| Crystal | Symmetry | Method | Splitting of the top two valence bands [eV] |
|---|---|---|---|
| AgRbSeO4 | No. 173 | r²SCAN | 0.00 |
| Hf3In2Cu2Se8 | No. 12 | r²SCAN | 0.00 |
| KCs2BP2 | No. 12 | r²SCAN+rVV10 | 0.00 |
| AlNaP2S6 | No. 43 | r²SCAN | 0.00 |
| Na5GeAs3 | No. 14 | r²SCAN | 0.00 |
| ThCaP2 | No. 166 | r²SCAN+rVV10 | 0.00 |
| AuBiBaSe3 | No. 11 | r²SCAN+rVV10 | 0.49 |
| MgAcGeCl | No. 166 | r²SCAN+rVV10 | 0.00 |
| PdF2 | No. 152 | r²SCAN | 0.02 |
| BaSrS2O6 | No. 15 | r²SCAN | 0.16 |
| CuNa2H3 | No. 64 | r²SCAN | 0.03 |
| Ta2CeBa2N6 | No. 139 | r²SCAN | 0.21 |
| Cs5OBrCl2 | Immm | r²SCAN+rVV10 | 0.80 |
| C16H8Br2F4N2 | No. 2 | r²SCAN+rVV10 | 0.03 |
| Bi6MgO20P4 | No. 2 | r²SCAN | 0.05 |
| Lu4Ba3O9 | No. 146 | r²SCAN | 0.00 |
| VCl5 | No. 2 | r²SCAN+rVV10 | 0.00 |
| Nd3Si2S8I | No. 15 | r²SCAN | 0.05 |
| Ni2TlS3 | No. 164 | r²SCAN | 0.35 |
| ReK3O4 | No. 121 | r²SCAN | 1.41 |
| BeIBr | No. 46 | r²SCAN+rVV10 | 0.15 |
| NaGaAs | C2/m | r²SCAN | 0.61 |
| PmPbTlBr6 | No. 163 | r²SCAN+rVV10 | 0.15 |
| CsLiCu2Cl4 | I222 | r²SCAN+rVV10 | 0.75 |
| SnCu4P10 | No. 160 | r²SCAN | 0.02 |
| C8H13F2N3O3S | P21 | r²SCAN+rVV10 | 0.00 |
| Cs3SeO4F | No. 140 | r²SCAN | 0.00 |
| MoLa2O6 | No. 15 | r²SCAN | 0.27 |
| In3Sc2TmSe6 | No. 12 | r²SCAN+rVV10 | 1.52 |
| MgZrS3O12 | No. 161 | r²SCAN | 0.00 |
| Sm2Bi2Ti3O12 | I4/mmm | r²SCAN | 0.00 |
| VZn2N3 | No. 36 | r²SCAN | 0.58 |